Calculations on Mg3NiCu2 (No. 65) with r2SCAN meta-GGA yield a states at the Fermi level per eV per atom of its element (Ni 3d) of 0.63 and a states at the Fermi level per eV per atom of its element (Cu 3d) of 0.061.